- the gas-phase dissociative electron attachment e⁻ + CF2ICF2I → CF2ICF2 + I⁻, parent molecule: tetrafluoro-1,2-diiodoethane: ωB97M-V//ωB97X-D3(BJ) (remark: not checked against measurements) thermodynamic threshold energy at 0 K -0.80 eV
- ordered Hf0.5Zr0.5O2 (Pc), Fe at the Hf position, polar orthorhombic phase, Hf and Zr in alternate (001) planes, charge -1, spin 5/2, about C1 symmetry, nucleus: O with 1 Fe at 1.97 Å, 1 Hf at 2.14 Å and 1 Zr at 2.14 Å, 1.97 Å from the atom with the most spin: HSE06 smallest-magnitude principal value of the ¹⁷O hyperfine tensor -8.85 MHz, ¹⁷O A-tensor eigenvalue of intermediate magnitude -10.8 MHz, ¹⁷O HFC principal value Aii (greatest in magnitude) -16.4 MHz, core-polarization contribution to the ¹⁷O isotropic hyperfine coupling constant 3.73 MHz
- Ru(0001)-p(2×2)-O (θ = 1/4, hcp sites), surface Ru atom (bonded to 9 Ru, and to 2 C of the adsorbate; 1.2 Å below the adsorbate-free surface's top heavy atom) beside the adsorbed product of the step RuCp2 → C10H9Ru* + H* (RuCp2 dissociates at a C-H bond of a ring), surface concentration Γ = 0.99 nm⁻²: r²SCAN ΔSCF on r²SCAN+rVV10 geometries (remark: its lab check passed, but had no case like this; the product may have lower forms) Ru 3d5/2 BE (vs. EF, one-point calibration to experiment) 279.57 eV, Ru 3d5/2 core-level shift with respect to the substrate line -0.43 eV, initial-state contribution to the Ru 3d5/2 core-level shift relative to the substrate peak -0.37 eV, relaxation contribution to the Ru 3d5/2 chemical shift with respect to the substrate peak -0.06 eV
- Al0.5Ga0.5N grown pseudomorphically on GaN(0001), mean line of the regular Al atoms inside the Al0.5Ga0.5N in a stack: PBEsol ΔSCF on HSE06 geometries (remark: one small model of the interface; the alloy is an ordered stand-in) binding energy Eb of aluminum 2p electrons from the top of the GaN valence band, anchored to one experimental line 72.52 eV